Simulation summary

- amorphous SiO$_{2}$ film surface with an areal OH density of 4.1/nm², bis(N,N'-diisopropylacetamidinato)manganese adsorbed, cell footprint 1.45 nm²: rev-vdW-DF2//r2SCAN+rVV10 (remark: not checked against measurements; one patch of a glass that a learned potential made; the slab has a lower form) adsorption energy for molecular (undissociated) adsorption, negative if favourable -1.53 eV
- a-HfO$_{2}$ substrate with 6.7 OH per nm² after the Ru(PhEt)(Et-chd) precursor has reacted with a surface O-H group to give bound O-Ru(PhEt)(Et-chd·H), H2 adsorbed, cell footprint 1.19 nm²: rev-vdW-DF2//r2SCAN+rVV10 (remark: not checked against measurements; one patch of a glass that a learned potential made; the precursor's own reaction is doubtful) adsorption energy for molecular (undissociated) adsorption, negative if favourable -0.15 eV
- Cu (111), bare, bis(hexafluoroacetylacetonato)copper adsorbed on a full inhibitor layer of aniline (bound by aniline → C6H6N* + ½ H2; 5.4 per nm²), less one molecule per cell,, cell footprint 1.48 nm²: optB88-vdW//r2SCAN+rVV10 (remark: not checked against measurements; crowded by its periodic images) adsorption energy for molecular (undissociated) adsorption, negative if favourable -1.37 eV
- clean TiN(100) surface, Mo(CO)6 adsorbed on a full inhibitor layer of hexanethiol (bound by HexSH → C6H13S* + ½ H2; 5.6 per nm²), cell footprint 1.78 nm²: r2SCAN+rVV10 (remark: not checked against measurements; its electronic state is in doubt) adsorption energy for molecular (undissociated) adsorption, negative if favourable -0.31 eV
- amorphous Si3N4 with 4.3 NH2 and 4.3 NH per nm², (cyclopentadienyl)tris(dimethylamido)hafnium adsorbed on a full inhibitor layer of butanoic acid (bound by nPrCOOH + NH2* → C4H7O2* + NH3; 4.3 per nm²), less one molecule per cell,, 1.16 nm² cell: HSE06-D3(BJ)//r2SCAN+rVV10 (remark: not checked against measurements; one patch of a glass that a learned potential made; the slab has a lower form) adsorption energy for molecular (undissociated) adsorption, negative if favourable -0.84 eV
- bare Ru(0001), RuO4 adsorbed on a full inhibitor layer of 1-octanethiol (bound by OctSH → C8H17S* + ½ H2; 5.7 per nm²), less one molecule per cell,, 1.57 nm² cell: rev-vdW-DF2//r2SCAN+rVV10 (remark: not checked against measurements; its electronic state is in doubt; the reference layer relaxed to a lower form) adsorption energy for molecular (undissociated) adsorption, negative if favourable -3.70 eV
- bare W(110), tetrakis(dimethylamido)hafnium adsorbed on a full inhibitor layer of diethyl disulfide (bound by Et2S2 → 2 C2H5S*; 2.7 per nm²), less one molecule per cell,, 1.48 nm² cell: rev-vdW-DF2//r2SCAN+rVV10 (remark: not checked against measurements) adsorption energy for molecular (undissociated) adsorption, negative if favourable -0.79 eV